Simulation summary

1. tetragonal CdAgBa3S3F3 (P-4m2): DFT (r2SCAN) volume per atom 22.5 Å3/atom
2. orthorhombic Rb2AsP2 (Fmmm): the study of doping limits (r²SCAN+rVV10, against HSE06's band edges) n-type doping limit below the conduction band minimum -0.29 eV, p-type Fermi level limit above Ev -0.62 eV
3. hexagonal Al2V2LiC (P63/mmc): r²SCAN+rVV10 (remark: the magnetic order is undecided) net magnetization 0.09 μB/atom
4. Rb2Bi2Si3O12 (P213): DFT (r2SCAN) mass density 5.24 g/cm3, E_coh 4.93 eV per atom
5. trigonal In2C3N6 (P312): hybrid DFT (HSE06) calculated electronic band gap 2.44 eV
6. hexagonal Rh15Ni48Ca (P-6m2): DFT (r2SCAN) K0 212 GPa
7. rhombohedral Hf2GeSeS4 (R3m): the study of doping limits (r²SCAN+rVV10, against HSE06's band edges) n-type doping limit below the conduction band minimum -0.41 eV
8. cubic Pt24Mn7La (Pm-3m): DFT (r2SCAN) K0 208 GPa
9. Cs4Fe5Ge4Si3O24 (P-1), (100) surface, on: anion: r²SCAN+U adsorption energy of atomic hydrogen on a surface anion -2.64 eV
10. LiGaO2 (Pnma): r²SCAN+rVV10 formation energy from the elements -2.19 eV per atom
11. tetragonal SnPt3HfSc2Sb2 (P-4m2): r²SCAN+rVV10 net magnetization 0.00 μB/atom
12. tetragonal ReCaNaO5 (P4/nmm): DFT (r2SCAN) formation energy from the elements -2.32 eV per atom
13. orthorhombic PtRbCs5Te2 (Amm2): r²SCAN+rVV10 shear modulus G 7 GPa, Young's modulus 19 GPa
14. orthorhombic La4O4SeS2 (Amm2): DFT (r2SCAN) shear modulus G 35 GPa, Young's modulus 93 GPa
15. orthorhombic W2TeI2 (Cmcm): the study of doping limits (r²SCAN+rVV10, against HSE06's band edges) p-type Fermi level limit above Ev -1.01 eV, n-type doping limit below the conduction band minimum 1.01 eV
16. rhombohedral SnBa2B6O12(0001) (R-3): DD-RSH-CAM, as a correction to r²SCAN depth of the DD-RSH-CAM conduction band minimum below the vacuum level 0.00 eV
17. tetragonal Ga2FeS4 (I-4): DFT (r2SCAN) net magnetization 0.00 μB/atom
18. orthorhombic Pt4Co5(001) (Cmcm), slab: large: RPBE RPBE-calculated oxygen adsorption energy ΔE_O* 1.64 eV
19. hexagonal Re10VTiN6 (P-6m2): DFT (r2SCAN) shear modulus G 238 GPa, Young's modulus 596 GPa
20. rhombohedral ZnIrOsV (R-3m), interstitial H: DFT (r2SCAN) binding energy Eb of one inserted H atom -1.11 eV, ΔV on adding one H atom 3.6 Å3, net cell magnetic moment change ΔM for one added H atom 1.07 Bohr magnetons
21. Be4Si3BC3N (R3m): DFT (r2SCAN) net magnetization 0.00 μB/atom
22. triclinic La4V3O16P (P1): DFT (r2SCAN) formation energy from the elements -3.29 eV per atom
23. monoclinic Nb4Tl2O11 (P21/m): DFT (r2SCAN) net magnetization 0.00 μB/atom
24. monoclinic AgS3O10 (C2/c): hybrid DFT (HSE06) calculated Eg (direct) 2.22 eV
25. trigonal Ta4Ti6Sc3NaNS25 (P3): DFT (r2SCAN) mass density 3.55 g/cm3, signed distance to the hull of all other phases (positive above) 37 meV/atom, E_coh 5.28 eV per atom, DOS at the Fermi level 0.24 per eV per atom
26. triclinic Ga15V47TiBC16 (P1): DFT (r2SCAN) volume per atom 11.9 Å3/atom
27. tetragonal Fe4Ge2B(110) (I4/mcm): DFT (r2SCAN) work function φ 4.80 eV
28. Ba2LuScH2O4 (P3121): r²SCAN+U ΔSCF, scaled to measurement estimated E_abs (Ce³⁺, lowest 4f→5d) 1.97 eV
29. KZnBe3AsTe3 (P3m1): DFT (r2SCAN) formation energy from the elements -0.50 eV per atom
30. hexagonal Ta2NaN3 (P63/mmc): DFT (r2SCAN) largest atom-resolved magnetic moment 0.12 Bohr magnetons, μ_0M_s 0.00 T, absolute DOS spin polarization at EF 0.00 %, energy gain of the FM state over the most stable alternative spin configuration -6 meV per magnetic atom
31. monoclinic KSiF5 (Cm): r²SCAN+rVV10 formation energy from the elements -3.40 eV per atom
32. tetragonal SiSe2 (P-4m2): HSE06+D3 calculated electronic band gap 1.61 eV [measured: SiSe2 (phase not stated): band gap = 2.4 eV]